DFT results

Within PBEsol, platinum digermanide in No. 58 (remark: without LO-TO splitting) is found to have a highest phonon wavenumber at q = 0 (without LO–TO splitting) of 255 1/cm.

Within HSE06, Ga4InP2As3 in No. 160 (biaxial ε_∥ = -2.4%, (0001) plane) (remark: without LO-TO splitting) is found to have a highest phonon wavenumber at q = 0 (without LO–TO splitting) of 388 1/cm.

Within PBEsol, MgAs2 in No. 98 (remark: without LO-TO splitting) is found to have a highest phonon wavenumber at q = 0 (without LO–TO splitting) of 296 1/cm.

Al2GaP3 in No. 44 (-2% [100] uniaxial strain) was studied in PBEsol (remark: without LO-TO splitting), where its highest phonon wavenumber at q = 0 (without LO–TO splitting) equals 444 1/cm.

TaS in R-3m was studied in HSE06 (remark: without LO-TO splitting), where its highest phonon wavenumber at q = 0 (without LO–TO splitting) equals 181 1/cm.

Within r2SCAN, Ti3N4 in R-3m (on the lattice of Zr3N4) (remark: without LO-TO splitting) is found to have a highest phonon wavenumber at q = 0 (without LO–TO splitting) of 546 1/cm.

Sn2RuMgO6 in No. 12 was studied in PBEsol (remark: without LO-TO splitting), where its highest phonon wavenumber at q = 0 (without LO–TO splitting) equals 618 1/cm.

Within PBEsol, Mg6SiO8 in No. 225 (remark: without LO-TO splitting) is found to have a highest phonon wavenumber at q = 0 (without LO–TO splitting) of 646 1/cm.

Within PET-OMat-S (machine-learned potential), AlTiAu2 in No. 225 (remark: without LO-TO splitting) is found to have a highest phonon wavenumber at q = 0 (without LO–TO splitting) of 213 1/cm.

Within vdW-DF2, NaScTe2 in No. 164 (remark: without LO-TO splitting) is found to have a highest phonon wavenumber at q = 0 (without LO–TO splitting) of 235 1/cm.

Within HSE06, BaSrBeAs2 in Cmc21 (remark: without LO-TO splitting) is found to have a highest phonon wavenumber at q = 0 (without LO–TO splitting) of 520 1/cm.

Zn3Mg2O5 in No. 139 (biaxial ε_∥ = +1%, (001) plane) was studied in PBEsol (remark: without LO-TO splitting), where its highest phonon wavenumber at q = 0 (without LO–TO splitting) equals 595 1/cm.

Within rVV10, nickel(II) telluride in No. 166 (+2% [1-100] uniaxial strain) (remark: without LO-TO splitting) is found to have a highest phonon wavenumber at q = 0 (without LO–TO splitting) of 228 1/cm.

Experiment gives unstrained YNbO4 (M fergusonite (monoclinic), C2/c) a highest zone-centre phonon of 815 cm⁻¹ (powder, Raman-active modes only, Raman spectroscopy). Within r2SCAN, tetragonal yttrium niobate (biaxial ε_∥ = +1.6%, (001) plane) (remark: without LO-TO splitting) is found to have a highest phonon wavenumber at q = 0 (without LO–TO splitting) of 789 1/cm.

Mg3HgO4 in No. 115 was studied in HSE06 (remark: without LO-TO splitting), where its highest phonon wavenumber at q = 0 (without LO–TO splitting) equals 631 1/cm.

Within r2SCAN, HfAsSb in No. 129 (remark: without LO-TO splitting) is found to have a highest phonon wavenumber at q = 0 (without LO–TO splitting) of 206 1/cm.